DFT results

diffusion of the pair of substitutional Ru and a vacancy on Al sites along the Σ5 (310)[001] symmetric tilt grain boundary in CsCl-type IrAl / PBEsol (remark: not checked against measurements; not relaxed in its magnetic state) / segregation energy from the same defect in bulk IrAl (negative if bound) -0.86 eV